Simulation summary

formula & space group & method & formation energy [eV atom⁻¹] \\
\hline
orthorhombic Al$_{2}$PdBa & Cmcm & DFT-r2SCAN & -0.64 \\
SmIr$_{2}$Si$_{2}$ & I4/mmm & DFT-r2SCAN & -1.17 \\
monoclinic C$_{16}$H$_{16}$N$_{2}$O$_{2}$Pd & P2$_{1}$/c & r2SCAN+rVV10 & -0.12 \\
tetragonal Sn$_{4}$Ba$_{3}$ & P4$_{2}$/mnm & DFT-r2SCAN & -0.77 \\
La2GeBr2 & R-3m & r2SCAN+rVV10 & -1.73 \\
Na3Li3MgCl8 & R-3m & DFT-r2SCAN & -2.10 \\
orthorhombic ordered Ta$_{0.5}$Nb$_{0.5}$B$_{2}$ & Immm & DFT-r2SCAN & -0.72 \\
monoclinic Zn$_{4}$Ag$_{5}$Ba$_{2}$ & C2/m & DFT-r2SCAN & -0.16 \\